Within r2SCAN, a nearest-neighbor As_{Si}–Va_{C} pair in 4H-carborundum (4H polytype, charge +1, on the C site with 4 Si at 1.88 to 1.90 Å and the Si site with 4 C at 1.89 to 1.90 Å, atom: Si with 3 C at 1.85 to 1.89 Å, 1.9 Å from the defect) (remark: the vacancy's electrons may be shared out unevenly) is found to have a net Bader charge on Si in the ground state of 2.16 e and a change in Si Bader charge relative to the perfect crystal of -0.58 e. a free-standing (100) film of 6 cation layers cut from antipolar orthorhombic (Pbca) HfO2 (indexed on a 10.0 × 5.2 × 5.0 Å cell, with 2 HF taken up on each face per 26 Å² cell) was studied in r²SCAN+rVV10 (remark: not checked against measurements), where its mean Bader charge of the cations in cation layer 1, counted inward from the surface and averaged over the two faces equals 2.70 e, its mean Bader charge of the cations in cation layer 2, counted inward from the surface and averaged over the two faces equals 2.66 e and its mean Bader charge of the cations in cation layer 3, counted inward from the surface and averaged over the two faces equals 2.66 e. Within HSE06 on r²SCAN geometries, a Zn atom (neighbours O at 1.98, 2.00, 2.04 and 2.05 Å; H at 2.03 Å; nearest metal Ga at 2.82 Å; 1.9 Å from the defect) at an O vacancy holding one H (charge 0; as H on metal; the missing O was bonded to 2 Ga and 1 Zn; nearest metals Zn at 1.9 Å, Ga at 1.9 Å, Ga at 2.3 Å, Zn at 3.3 Å and Ga at 3.3 Å) in a-GaZnO (Ga:Zn = 1:1) (remark: not checked against measurements; a learned potential made the glass; the isotropic part lacks core polarization; this form is never the stable one in HSE06) is found to have an A_iso(⁶⁷Zn) of 7.1 MHz, a ⁶⁷Zn hyperfine principal value (smallest in magnitude) of 6.1 MHz, a ⁶⁷Zn hyperfine principal value (intermediate in magnitude) of 6.4 MHz and a zinc-67 principal hyperfine parameter A of largest magnitude of 8.7 MHz. The reaction Ru(tmm)(CO)3 → Ru(tmm)(CO)3* (between the inhibitors; Ru(tmm)(CO)3 = tricarbonyl(trimethylenemethane)ruthenium) at a full inhibitor layer of (dimethylamino)trimethylsilane (bound by SiMe3(NMe2) → SiC5H14N* + ½ H2; 1.9 per nm²) on Ru(0001) (clean surface) (1.57 nm² slab cell, gas phase at 10 Pa) was studied in transition-state theory on optB88-vdW//r²SCAN+rVV10 (remark: not checked against measurements; from a constrained structure, not a true saddle; the inhibitors move aside, over an unknown barrier; the top may be a constrained point on the way into the layer; with estimated vibrations), where its log10(r_net / s⁻¹) per site at 150 °C, competing reactions neglected equals -11.6, its log10(r_net / s⁻¹) per site at 250 °C, competing reactions neglected equals -9.7 and its log10(r_net / s⁻¹) per site at 350 °C, competing reactions neglected equals -8.4.